supported Sn_5 cluster on bare TiN(100), no reaction with the surface
functional: r2SCAN+rVV10
remark: this method missed its lab check; a larger cell may hold a lower, longer shape
energy of the heaped or upright form less the flat-lying form: 0.04 eV